Calculated properties

compound	space group	method	result
BaMgAuZn2	Imm2, No. 44	r2SCAN meta-GGA	density of states at the Fermi level 0.60 per eV per atom
Ti3S4	C2/m, No. 12	r2SCAN meta-GGA	density of states at the Fermi level 0.54 per eV per atom
Ba8ZnIn2	C2/m, No. 12	r2SCAN meta-GGA	bulk modulus 14 GPa
TiTaCo2	P4/mmm	r2SCAN meta-GGA	average Bader volume per Ti atom 9.9 Å^3; average Bader volume per Ta atom 14.9 Å^3; average Bader volume per Co atom 15.4 Å^3